sodium magnesium mercury fluoride (Na2MgHgF6) (R3, no. 146), R3 chemical order, 50% hetero-pairs
functional: rMS-RPBEl
remark: doubtful: it includes the strain energy of another functional's geometry
E_f: -2.4 eV/atom

Mg6Si2NF (Fm-3m)
functional: HSE06
E_f: -0.7 eV/atom

Zn3MgS2Se2 (Pmm2, no. 25)
functional: r²SCAN
E_f: -1.1 eV/atom

thallium lead trichloride (Pnma, no. 62)
functional: r²SCAN
direction-averaged hole mass m_h (harmonic mean): 0.897 mₑ

copper silver iridium bromide (CuAgIrBr6) (R3, no. 146), (0001) biaxial strain, ε = +1.2%
functional: HSE06+D3(BJ)
calculated E_gap: 0.0 eV

lead tin magnesium sulfide (PbSn2MgS4) (P2/m, no. 10)
functional: r²SCAN
volume per atom: 24 Å³ per atom

intermetallic MnOs6Al5 (Cmmm, no. 65)
functional: PBEsol
E_f: -0.3 eV/atom

InGa2TiP4 (P-42m)
functional: PET-OMat-S (machine-learned potential)
E_f: -0.3 eV/atom

TaCrW2C3 (R3m), at 12 GPa
functional: PBEsol
N(E) within ~0.2 eV of E_F: 0.516 states/eV per atom

intermetallic TiCd3 (Pmmn, no. 59)
functional: PBEsol
volume per atom: 19 Å³ per atom

intermetallic MnGaSn (I4/mmm, no. 139), AFM, alternating (100) planes
functional: r²SCAN
volume per atom: 19 Å³ per atom

intermetallic V7Mo2 (C2/m, no. 12)
functional: BEEF-vdW
N(E) within ~0.2 eV of E_F: 1.388 states/eV per atom

intermetallic La2Fe2Ag (Cmmm, no. 65)
functional: PBEsol+DMFT
long-time d-shell moment in the paramagnet (maximum over sites): 0.841 Bohr magnetons
largest instantaneous d-shell magnetic moment: 1.971 Bohr magnetons
mass enhancement factor: 1.908

rubidium zinc indium chloride (RbZnInCl6) (P312, no. 149)
functional: PBEsol
lowest zone-centre optic mode frequency (negative when imaginary): 59.77 cm⁻¹

SnMgCu2S3Se (Cc, no. 9), in the Cu2CdSnS3Se lattice
functional: HSE06
calculated E_gap: 0.0 eV

Al2In6Sb3As5 (R3m, no. 160), at a pressure of 1 GPa
functional: r²SCAN
volumetric strain: -1.750 %